{"formula": "Li2CeNpSe4", "sg": "P2/m, #10", "xc": "r2SCAN meta-GGA", "average volume per atom [Å3/atom]": 25}